[r²SCAN+rVV10] bare Ru(0001), C atom (bonded to 2 O, and to 3 Ru of the surface) of intact adsorbed CO2, coverage 0.99 per nm²: bond length C-O = 1.29 Å, shortest bond length C-Ru (to the surface) = 2.08 Å, longest bond length C-Ru (to the surface) = 2.36 Å, height above the adsorbate-free surface's top heavy atom = 1.6 Å